near-surface H out-diffusion in Mo(111) (re-emergence of the weakest-bound H (15.5 nm⁻², 8/cell) from the most stable site up to 2.15 Å under the surface to the most stable surface site, other adatoms remaining on top, no tunneling) was studied in BEEF-vdW + harmonic transition-state theory on rescaled rev-vdW-DF2 geometries and vibrations (remark: not checked against measurements; a lower route may have been missed; rough, as the saddle is mainly a motion of other atoms), where its decadic logarithm of the 200 °C rate coefficient in s⁻¹ equals 11.8, its decadic logarithm of the 300 °C rate coefficient in s⁻¹ equals 12.0 and its decadic logarithm of the 400 °C rate coefficient in s⁻¹ equals 12.2.

O ingress at the Si-terminated (112) face of MoSi₂ (tetragonal) (8 O adatoms per cell (9.7 per nm²), the least tightly bound one going from its lowest-energy adsorbed state to its lowest-energy absorbed state up to 2.15 Å deep, the rest staying on the surface) was studied in RPBE + harmonic transition-state theory on rescaled rev-vdW-DF2 geometries and vibrations (remark: not checked against measurements; the layer reconstructs the surface, and other reconstructions may be lower; metastable, as a structure with another adatom moved lies lower), where its decadic logarithm of the 200 °C rate coefficient in s⁻¹ equals -2.5, its decadic logarithm of the 300 °C rate coefficient in s⁻¹ equals 0.2 and its decadic logarithm of the 400 °C rate coefficient in s⁻¹ equals 2.1.

Within transition-state theory on r2SCAN+rVV10, the reaction Nb-O + H2 → Nb-H + H-O of one molecule with one Nb-O bond in amorphous Nb2O5 (at one 2 Å bond picked as typical, with the attacked Nb bonded to 6 O, and the leaving O to 2 Nb at an angle of 163° to the bond) (remark: not checked against measurements; a learned potential made the glass; the search is unsure in glasses with a metal; reducing the cations instead may be far more favourable; rough, as the saddle's unstable mode wasn't resolved; the attacked bond doesn't fully break; a higher saddle may lie on the way; no tunnelling or back reaction) is found to have a log10 of the reaction rate constant k in s⁻¹ at 400 °C, starting from the molecular precursor state beside the bond of 2.4, a log₁₀ k_eff (effective rate per bond in s⁻¹, equilibrium with 1 bar gas, 400 °C) of -7.6, a log10 of the reaction rate constant k in s⁻¹ at 900 °C, starting from the molecular precursor state beside the bond of 6.3 and a log₁₀ k_eff (effective rate per bond in s⁻¹, equilibrium with 1 bar gas, 900 °C) of -1.9.

The reaction As-Se + H2 → As-H + H-Se of one molecule with one As-Se bond in As₂Se₃ in non-crystalline form (site selected for a low-lying product state, As–Se distance 2.52 Å, first shell of 3 Se for the attacked As and 2 As for the leaving Se, As–Se–As = 87°) was studied in transition-state theory on r2SCAN+rVV10 (remark: not checked against measurements; a learned potential made the glass; may be several orders of magnitude too high; no tunnelling or back reaction), where its log10 of the reaction rate constant k in s⁻¹ at 25 °C, starting from the molecular precursor state beside the bond equals -8.8 and its log₁₀ k_eff (effective rate per bond in s⁻¹, equilibrium with 1 bar gas, 25 °C) equals -15.0.

C in-diffusion at the Si/Ti-terminated C54-TiSi₂(131) surface (a < b < c convention, 1.4 C nm⁻², incorporation from the most stable surface site into the most stable subsurface site at depth ≤ 2.15 Å) was studied in BEEF-vdW + harmonic transition-state theory on rescaled rev-vdW-DF2 geometries and vibrations (remark: not checked against measurements; the highest saddle may be that of a move along the surface; rough, as the saddle is mainly a motion of other atoms; the saddle leads to a state with a displaced host atom), where its decadic logarithm of the 200 °C rate coefficient in s⁻¹ equals 6.1, its decadic logarithm of the 300 °C rate coefficient in s⁻¹ equals 7.2 and its decadic logarithm of the 400 °C rate coefficient in s⁻¹ equals 8.1.

Within r2SCAN+rVV10 + harmonic transition-state theory on rescaled rev-vdW-DF2 geometries and vibrations, near-surface S out-diffusion in Nb(110) (areal density 1.6 S atoms/nm², from the strongest binding site no more than 2.15 Å below the surface to the strongest one on it) (remark: not checked against measurements; a host atom moved far off its site) is found to have a decadic logarithm of the 200 °C rate coefficient in s⁻¹ of 10.6, a decadic logarithm of the 300 °C rate coefficient in s⁻¹ of 11.0 and a decadic logarithm of the 400 °C rate coefficient in s⁻¹ of 11.3.

Within r2SCAN+rVV10 + harmonic transition-state theory on rescaled rev-vdW-DF2 geometries and vibrations, N outdiffusion at θ-CuAl₂(001) (Al termination) (5.5 nitrogen adatoms per square nanometer (4 per cell), all left on the surface but the most weakly bound, which reaches its best buried site no deeper than 2.15 Å from its best site 2.15 to 5 Å down) (remark: not checked against measurements) is found to have a decadic logarithm of the 200 °C rate coefficient in s⁻¹ of 0.9, a decadic logarithm of the 300 °C rate coefficient in s⁻¹ of 3.0 and a decadic logarithm of the 400 °C rate coefficient in s⁻¹ of 4.5.

Within BEEF-vdW + harmonic transition-state theory on rescaled rev-vdW-DF2 geometries and vibrations, inward diffusion of O at the Ni/Si-terminated NiSi(010) surface (axes b < a < c, the most weakly bound atom of an adsorbed layer of 10.4 O atoms/nm² (6 per cell), with the others left on the surface, from its most stable site on the surface to that up to 2.15 Å deep) (remark: not checked against measurements; a whole plane shifted sideways, so it may depend on the slab's size) is found to have a decadic logarithm of the 200 °C rate coefficient in s⁻¹ of -13.0, a decadic logarithm of the 300 °C rate coefficient in s⁻¹ of -8.5 and a decadic logarithm of the 400 °C rate coefficient in s⁻¹ of -5.3.

Within r2SCAN+rVV10 + harmonic transition-state theory on rescaled rev-vdW-DF2 geometries and vibrations, inward hopping of O at the Ru (101̄0) facet (10 O adatoms per cell (14.4 per nm²), the least tightly bound one going from its lowest-energy adsorbed state to its lowest-energy absorbed state up to 2.15 Å deep, the rest staying on the surface) (remark: not checked against measurements; metastable, as a structure with a displaced host atom lies lower) is found to have a decadic logarithm of the 200 °C rate coefficient in s⁻¹ of 4.8, a decadic logarithm of the 300 °C rate coefficient in s⁻¹ of 6.3 and a decadic logarithm of the 400 °C rate coefficient in s⁻¹ of 7.3.

Within RPBE + harmonic transition-state theory on rescaled rev-vdW-DF2 geometries and vibrations, diffusion of subsurface N toward the Si/Ti-terminated Ti₅Si₃(0001) surface (N coverage 10.4 atoms/nm² (5 per cell), most weakly bound atom moving from its most stable subsurface site (depth ≤ 2.15 Å) to its most stable surface site, the rest staying adsorbed) (remark: not checked against measurements; metastable, as a structure with one of the layer's atoms under the surface lies lower; the highest saddle may be that of a move along the surface; rough, as the saddle is mainly a motion of other atoms) is found to have a decadic logarithm of the 200 °C rate coefficient in s⁻¹ of -18.5, a decadic logarithm of the 300 °C rate coefficient in s⁻¹ of -13.0 and a decadic logarithm of the 400 °C rate coefficient in s⁻¹ of -9.2.

near-surface Cl diffusion into the Al-terminated Al₃Ta(110) slab (1.4 Cl atoms/nm² coverage, out of the favoured surface site into the favoured site 2.15 to 5 Å below the surface) was studied in RPBE + harmonic transition-state theory on rescaled rev-vdW-DF2 geometries and vibrations (remark: not checked against measurements; rough, as the saddle is mainly a motion of other atoms; the saddle leads to a state with a displaced host atom), where its decadic logarithm of the 200 °C rate coefficient in s⁻¹ equals -64.3, its decadic logarithm of the 300 °C rate coefficient in s⁻¹ equals -51.0 and its decadic logarithm of the 400 °C rate coefficient in s⁻¹ equals -41.7.

The reaction Si-H + HCl → Si-Cl + H2 of one molecule with one Si-H bond in silicon-rich hydrogenated amorphous silicon nitride (SiN:H) with 13% H (modelled as Si52N56H16) (at one 1.48 Å bond picked as typical, with the attacked Si bonded to 1 H, 2 N and 1 Si, and the leaving H to 1 Si) was studied in transition-state theory on r2SCAN+rVV10 (remark: not checked against measurements; the glass is a bond-switching model; may be several orders of magnitude too high; the highest of 2 saddles; a higher saddle may lie on the way; no tunnelling or back reaction), where its log10 of the reaction rate constant k in s⁻¹ at 25 °C, starting from the molecular precursor state beside the bond equals -3.2 and its log₁₀ k_eff (effective rate per bond in s⁻¹, equilibrium with 1 bar gas, 25 °C) equals -19.3.

Within transition-state theory on r2SCAN+rVV10, the reaction S-S + HBr → S-Br + H-S of one molecule with one S-S bond in GeS₂ in non-crystalline form (one bond chosen as typical (2.06 Å), attacked S coordinated by 1 S and 1 Ge, leaving S by 1 S and 1 Ge, angle to the bond 102°) (remark: not checked against measurements; a learned potential made the glass; may be several orders of magnitude too high; the highest of 2 saddles; rough, as the saddle's unstable mode wasn't resolved; a higher saddle may lie on the way; no tunnelling or back reaction) is found to have a log10 of the reaction rate constant k in s⁻¹ at 25 °C, starting from the molecular precursor state beside the bond of -16.4 and a log₁₀ k_eff (effective rate per bond in s⁻¹, equilibrium with 1 bar gas, 25 °C) of -16.4.

near-surface N diffusion into the Sc-terminated ScSi(010) slab (axes c < a < b, the most weakly bound atom of an adsorbed layer of 10.3 N atoms/nm² (6 per cell), with the others left on the surface, from its most stable site up to 2.15 Å deep to that 2.15 to 4.3 Å deep) was studied in rev-vdW-DF2 + harmonic transition-state theory (remark: not checked against measurements), where its decadic logarithm of the 200 °C rate coefficient in s⁻¹ equals -1.4, its decadic logarithm of the 300 °C rate coefficient in s⁻¹ equals 1.1 and its decadic logarithm of the 400 °C rate coefficient in s⁻¹ equals 2.9.

Within RPBE + harmonic transition-state theory on rescaled rev-vdW-DF2 geometries and vibrations, near-surface N diffusion into the Al-terminated Al₃Ti(110) slab (4 N adatoms per cell (5.7 per nm²), the least tightly bound one going from its lowest-energy adsorbed state to its lowest-energy absorbed state up to 2.15 Å deep, the rest staying on the surface) (remark: not checked against measurements) is found to have a decadic logarithm of the 200 °C rate coefficient in s⁻¹ of 8.7, a decadic logarithm of the 300 °C rate coefficient in s⁻¹ of 9.4 and a decadic logarithm of the 400 °C rate coefficient in s⁻¹ of 9.9.

Within RPBE + harmonic transition-state theory on rescaled rev-vdW-DF2 geometries and vibrations, B in-diffusion at Al/Ru-terminated RuAl(110) (1.3 boron atoms nm⁻², surface to subsurface (depth ≤ 2.15 Å), most stable site in each region) (remark: not checked against measurements) is found to have a decadic logarithm of the 200 °C rate coefficient in s⁻¹ of 3.8, a decadic logarithm of the 300 °C rate coefficient in s⁻¹ of 5.4 and a decadic logarithm of the 400 °C rate coefficient in s⁻¹ of 6.5.

Within BEEF-vdW + harmonic transition-state theory on rescaled rev-vdW-DF2 geometries and vibrations, outward diffusion of N at the Si/Ti-terminated TiSi(210) surface (axes b < c < a, the most weakly bound atom of an adsorbed layer of 10.3 N atoms/nm² (10 per cell), with the others left on the surface, from its most stable site 2.15 to 4.3 Å deep to that up to 2.15 Å deep) (remark: not checked against measurements; the layer reconstructs the surface, and other reconstructions may be lower) is found to have a decadic logarithm of the 200 °C rate coefficient in s⁻¹ of 0.4, a decadic logarithm of the 300 °C rate coefficient in s⁻¹ of 2.6 and a decadic logarithm of the 400 °C rate coefficient in s⁻¹ of 4.1.

outward diffusion of B at the Al/Rh-terminated RhAl(110) surface (1.3 B atoms/nm², from its most stable site 2.15 to 4.3 Å deep to that up to 2.15 Å deep) was studied in RPBE + harmonic transition-state theory on rescaled rev-vdW-DF2 geometries and vibrations (remark: not checked against measurements), where its decadic logarithm of the 200 °C rate coefficient in s⁻¹ equals 7.4, its decadic logarithm of the 300 °C rate coefficient in s⁻¹ equals 8.4 and its decadic logarithm of the 400 °C rate coefficient in s⁻¹ equals 9.1.

The reaction Si-C + H2 → Si-H + H-C of one molecule with one Si-C bond in amorphous SiCN:H dielectric whose H atomic fraction is 21% (represented by Si₄₆N₃₂C₂₆H₂₈) (attack on Si bonded to 2 N and 2 C, cleaving one 2.09 Å bond to C that carries 1 H and 3 Si, at 101°, 111° and 129° to that bond, site chosen for low TS energy) was studied in transition-state theory on r2SCAN+rVV10 (remark: not checked against measurements; the glass is a bond-switching model; other bonds change too; this glass's gap and easiest reactions may be those of defects; no tunnelling or back reaction), where its log10 of the reaction rate constant k in s⁻¹ at 400 °C, starting from the molecular precursor state beside the bond equals 7.2, its log₁₀ k_eff (effective rate per bond in s⁻¹, equilibrium with 1 bar gas, 400 °C) equals -5.9, its log10 of the reaction rate constant k in s⁻¹ at 900 °C, starting from the molecular precursor state beside the bond equals 9.4 and its log₁₀ k_eff (effective rate per bond in s⁻¹, equilibrium with 1 bar gas, 900 °C) equals -0.7.

Within transition-state theory on r2SCAN+rVV10, the reaction Al-O + HBr → Al-Br + H-O of one molecule with one Al-O bond in Al₂SiO₅ in non-crystalline form (attack at the Al of one AlO4 unit, 1.81 Å bond taken as typical, leaving O shared by 3 Al at 110° and 115° to this bond) (remark: not checked against measurements; a learned potential made the glass; other bonds change too; may be several orders of magnitude too high; the search is unsure in glasses with a metal; the attacked bond doesn't fully break; no tunnelling or back reaction) is found to have a log10 of the reaction rate constant k in s⁻¹ at 25 °C, starting from the molecular precursor state beside the bond of -6.6 and a log₁₀ k_eff (effective rate per bond in s⁻¹, equilibrium with 1 bar gas, 25 °C) of -46.6.

The reaction Si-CH3 + HBr → Si-Br + CH4 of one molecule with one Si-CH3 bond in hydrogenated amorphous silicon carbide (SiC:H) with 42% H (modelled as Si40C44H60) (at one 1.88 Å bond picked for a low transition state, with the attacked Si bonded to 4 C, and the leaving C to 3 H and 1 Si at angles of 106°, 108° and 120° to the bond) was studied in transition-state theory on r2SCAN+rVV10 (remark: not checked against measurements; the glass is a bond-switching model; may be several orders of magnitude too high; no tunnelling or back reaction), where its log10 of the reaction rate constant k in s⁻¹ at 25 °C, starting from the molecular precursor state beside the bond equals 1.8 and its log₁₀ k_eff (effective rate per bond in s⁻¹, equilibrium with 1 bar gas, 25 °C) equals -17.1.

inward diffusion of O at the Rh(111) surface (the most weakly bound atom of an adsorbed layer of 14.2 O atoms/nm² (8 per cell), with the others left on the surface, from its most stable site up to 2.15 Å deep to that 2.15 to 4.3 Å deep) was studied in RPBE + harmonic transition-state theory on rescaled rev-vdW-DF2 geometries and vibrations (remark: not checked against measurements), where its decadic logarithm of the 200 °C rate coefficient in s⁻¹ equals -2.6, its decadic logarithm of the 300 °C rate coefficient in s⁻¹ equals 0.2 and its decadic logarithm of the 400 °C rate coefficient in s⁻¹ equals 2.1.

The reaction Zr-O + CH3OH → Zr-OCH3 + H-O of one molecule with one Zr-O bond in ZrO₂ in non-crystalline form (local geometry of one bond selected for a low transition state: length 2.02 Å, Zr–O–Zr angles involving it 130° and 132°, 6 O nearest neighbours at the attacked Zr, 3 Zr at the leaving O) was studied in transition-state theory on r2SCAN+rVV10 (remark: not checked against measurements; a learned potential made the glass; other bonds change too; may be several orders of magnitude too high; the search is unsure in glasses with a metal; the attacked bond doesn't fully break; no tunnelling or back reaction), where its log10 of the reaction rate constant k in s⁻¹ at 25 °C, starting from the molecular precursor state beside the bond equals 2.0 and its log₁₀ k_eff (effective rate per bond in s⁻¹, equilibrium with 1 bar gas, 25 °C) equals -14.2.

Within RPBE + harmonic transition-state theory on rescaled rev-vdW-DF2 geometries and vibrations, N ingress at the Si-terminated (112) face of WSi₂ (tetragonal) (4 N adatoms per cell (4.8 per nm²), the least tightly bound one going from its lowest-energy adsorbed state to its lowest-energy absorbed state up to 2.15 Å deep, the rest staying on the surface) (remark: not checked against measurements; the saddle leads to a state with a displaced host atom) is found to have a decadic logarithm of the 200 °C rate coefficient in s⁻¹ of -7.3, a decadic logarithm of the 300 °C rate coefficient in s⁻¹ of -3.7 and a decadic logarithm of the 400 °C rate coefficient in s⁻¹ of -1.3.

Within r2SCAN+rVV10 + harmonic transition-state theory on rescaled rev-vdW-DF2 geometries and vibrations, inward diffusion of Cl at the Si-terminated TaSi2(10-12) surface (1.0 Cl atoms/nm², from its most stable site on the surface to that up to 2.15 Å deep) (remark: not checked against measurements; a host atom moved far off its site; the saddle leads to a state with a displaced host atom) is found to have a decadic logarithm of the 200 °C rate coefficient in s⁻¹ of -65.4, a decadic logarithm of the 300 °C rate coefficient in s⁻¹ of -51.8 and a decadic logarithm of the 400 °C rate coefficient in s⁻¹ of -42.2.

The reaction Ga-O + H2 → Ga-H + H-O of one molecule with one Ga-O bond in Ga₂O₃ in non-crystalline form (for one 1.79 Å Ga–O bond chosen for its low-energy transition state, attacked Ga coordinated by 4 O, leaving O by 2 Ga, Ga–O–Ga angle 103°) was studied in transition-state theory on r2SCAN+rVV10 (remark: not checked against measurements; a learned potential made the glass; other bonds change too; may be several orders of magnitude too high; the search is unsure in glasses with a metal; reducing the cations instead may be far more favourable; no tunnelling or back reaction), where its log10 of the reaction rate constant k in s⁻¹ at 25 °C, starting from the molecular precursor state beside the bond equals 5.6.

Within transition-state theory on CCSD(T)//PBE0-D3(BJ) with Lindemann falloff, the gas-phase reaction CF2C(OH)CHC(CF3)OH → CF2CCHC(CF3)O + H2O (remark: the same calculation in ωB97M-V missed its lab check on main-group rates) is found to have a log₁₀ of the unimolecular rate constant k_uni (s⁻¹) at 300 °C in 100 Pa of N₂ of -4.1.

Within transition-state theory on r2SCAN+rVV10, the reaction Mg-O + NH3 → Mg-NH2 + H-O of one molecule with one Mg-O bond in amorphous CaMgSi2O6 (at one 2.19 Å bond picked as typical, with the attacked Mg bonded to 6 O, and the leaving O to 1 Si, 2 Mg and 1 Ca at angles of 93°, 113° and 138° to the bond) (remark: not checked against measurements; a learned potential made the glass; other bonds change too; the search is unsure in glasses with a metal; includes the molecule's move from another atom, where it may react more easily; no tunnelling or back reaction) is found to have a log10 of the reaction rate constant k in s⁻¹ at 400 °C, starting from the molecular precursor state beside the bond of -1.4 and a log10 of the reaction rate constant k in s⁻¹ at 900 °C, starting from the molecular precursor state beside the bond of 4.3.

The reaction In-O + NH3 → In-NH2 + H-O of one molecule with one In-O bond in amorphous In2O3 (at one 2.16 Å bond picked as typical, with the attacked In bonded to 6 O, and the leaving O to 4 In at angles of 100°, 110° and 127° to the bond) was studied in transition-state theory on r2SCAN+rVV10 (remark: not checked against measurements; a learned potential made the glass; other bonds change too; the search is unsure in glasses with a metal; includes the molecule's move from another atom, where it may react more easily; no tunnelling or back reaction), where its log10 of the reaction rate constant k in s⁻¹ at 400 °C, starting from the molecular precursor state beside the bond equals 10.2 and its log10 of the reaction rate constant k in s⁻¹ at 900 °C, starting from the molecular precursor state beside the bond equals 11.4.

Within transition-state theory on r2SCAN+rVV10, the reaction Sn-O + NH3 → Sn-NH2 + H-O of one molecule with one Sn-O bond in ZnSnO₃ in non-crystalline form (single representative site, r(Sn–O) = 2.03 Å, 6 O on the attacked Sn, 1 Zn + 2 Sn on the leaving O, angles to the bond 106°/128°) (remark: not checked against measurements; a learned potential made the glass; other bonds change too; the search is unsure in glasses with a metal; includes the molecule's move from another atom, where it may react more easily; rough, as the saddle's unstable mode wasn't resolved; a higher saddle may lie on the way; no tunnelling or back reaction) is found to have a log10 of the reaction rate constant k in s⁻¹ at 400 °C, starting from the molecular precursor state beside the bond of 4.1 and a log10 of the reaction rate constant k in s⁻¹ at 900 °C, starting from the molecular precursor state beside the bond of 8.0.

Within transition-state theory on r2SCAN+rVV10, the reaction Ta-O + H2S → Ta-SH + H-O of one molecule with one Ta-O bond in amorphous Ta2O5 (at one 2.02 Å bond picked as typical, with the attacked Ta bonded to 6 O, and the leaving O to 2 Ta at an angle of 167° to the bond) (remark: not checked against measurements; a learned potential made the glass; other bonds change too; the search is unsure in glasses with a metal; includes the molecule's move from another atom, where it may react more easily; the attacked bond doesn't fully break; no tunnelling or back reaction) is found to have a log10 of the reaction rate constant k in s⁻¹ at 400 °C, starting from the molecular precursor state beside the bond of 2.1 and a log10 of the reaction rate constant k in s⁻¹ at 900 °C, starting from the molecular precursor state beside the bond of 6.9.

Within transition-state theory on r2SCAN+rVV10, the reaction Ta-N + HBr → Ta-Br + H-N of one molecule with one Ta-N bond in Ta₃N₅ in non-crystalline form (one representative bond of length 2.12 Å between the attacked Ta (bound to 6 N) and the departing N (bound to 4 Ta, at 88°, 99° and 171° to the bond)) (remark: not checked against measurements; a learned potential made the glass; other bonds change too; may be several orders of magnitude too high; the search is unsure in glasses with a metal; leaves out any barrier to the bond's final parting; no tunnelling or back reaction) is found to have a log10 of the reaction rate constant k in s⁻¹ at 25 °C, starting from the molecular precursor state beside the bond of 9.3 and a log₁₀ k_eff (effective rate per bond in s⁻¹, equilibrium with 1 bar gas, 25 °C) of -66.2.